{"formula": "Nb4WSi3", "sg": "I4/mcm, No. 140", "xc": "r²SCAN", "ρ_calc [g/cm3]": 8.50, "energy relative to competing phases [meV/atom]": -7, "cohesive energy of the solid [eV atom⁻¹]": 6.60, "Fermi-level density of states [per eV per atom]": 0.64}
{"formula": "zinc-blende MnSe", "sg": "F-43m, No. 216", "xc": "r2SCAN+rVV10", "ρ_calc [g/cm3]": 4.54, "energy relative to competing phases [meV/atom]": 23, "cohesive energy of the solid [eV atom⁻¹]": 3.99, "expt.": "MnSe (Fm-3m): cohesive energy = 680 kJ/mol, or 3.52 eV per atom (heats of formation); MnSe (cubic, Fm-3m): density = 5.59 g/cm³ (288 K)"}
{"formula": "Ge2Si", "sg": "Imma", "xc": "r²SCAN", "ρ_calc [g/cm3]": 4.40, "energy relative to competing phases [meV/atom]": 7, "cohesive energy of the solid [eV atom⁻¹]": 4.13}
{"formula": "TlUVO6", "sg": "P2_1/c, No. 14", "xc": "r²SCAN", "ρ_calc [g/cm3]": 6.67, "energy relative to competing phases [meV/atom]": -57, "cohesive energy of the solid [eV atom⁻¹]": 5.92}
{"formula": "KS9", "sg": "C2, No. 5", "xc": "r2SCAN+rVV10", "ρ_calc [g/cm3]": 2.06, "energy relative to competing phases [meV/atom]": 44, "cohesive energy of the solid [eV atom⁻¹]": 3.07}
{"formula": "K2Bi4O11", "sg": "R-3c, No. 167", "xc": "r²SCAN", "ρ_calc [g/cm3]": 7.47, "cohesive energy of the solid [eV atom⁻¹]": 3.58, "Fermi-level density of states [per eV per atom]": 0.035}
{"formula": "Hf3WC4", "sg": "Pm-3m, No. 221", "xc": "r²SCAN", "ρ_calc [g/cm3]": 13.49, "energy relative to competing phases [meV/atom]": 112, "cohesive energy of the solid [eV atom⁻¹]": 7.94, "Fermi-level density of states [per eV per atom]": 0.27}
{"formula": "Cu11Mg2BeInSn5Te20", "sg": "I-4, No. 82", "xc": "r²SCAN", "ρ_calc [g/cm3]": 5.74, "energy relative to competing phases [meV/atom]": 25, "cohesive energy of the solid [eV atom⁻¹]": 3.13, "Fermi-level density of states [per eV per atom]": 0.06}
{"formula": "V2Re", "sg": "P-3m1, No. 164", "xc": "r²SCAN", "ρ_calc [g/cm3]": 11.78, "energy relative to competing phases [meV/atom]": 9, "cohesive energy of the solid [eV atom⁻¹]": 6.01, "Fermi-level density of states [per eV per atom]": 0.50}
{"formula": "NaAlSi", "sg": "P63/mmc", "xc": "r²SCAN", "ρ_calc [g/cm3]": 1.85, "cohesive energy of the solid [eV atom⁻¹]": 3.17}
{"formula": "CsLaO2", "sg": "R-3m, No. 166", "xc": "r2SCAN+rVV10", "ρ_calc [g/cm3]": 6.04, "energy relative to competing phases [meV/atom]": 5, "cohesive energy of the solid [eV atom⁻¹]": 5.54}
{"formula": "KSr4Ti2Ta6Ru16Sn8", "sg": "I4mm", "xc": "r2SCAN+rVV10", "ρ_calc [g/cm3]": 9.18, "energy relative to competing phases [meV/atom]": 37, "cohesive energy of the solid [eV atom⁻¹]": 5.99, "Fermi-level density of states [per eV per atom]": 0.24}
{"formula": "Ta3Hg2C2", "sg": "R-3m, No. 166", "xc": "PBEsol", "ρ_calc [g/cm3]": 15.56, "energy relative to competing phases [meV/atom]": 97, "Fermi-level density of states [per eV per atom]": 0.48}
{"formula": "Zn3BeO4", "sg": "I-42m, No. 121", "xc": "r²SCAN", "ρ_calc [g/cm3]": 5.42, "energy relative to competing phases [meV/atom]": 39, "cohesive energy of the solid [eV atom⁻¹]": 4.38}
{"formula": "LaPt2Al", "sg": "P6_3/mmc, No. 194", "xc": "r²SCAN", "ρ_calc [g/cm3]": 11.08, "energy relative to competing phases [meV/atom]": 35, "cohesive energy of the solid [eV atom⁻¹]": 5.92, "Fermi-level density of states [per eV per atom]": 0.46}
{"formula": "Na3In2P3", "sg": "Cmc21", "xc": "r2SCAN+rVV10", "ρ_calc [g/cm3]": 3.59, "energy relative to competing phases [meV/atom]": 7, "cohesive energy of the solid [eV atom⁻¹]": 2.90}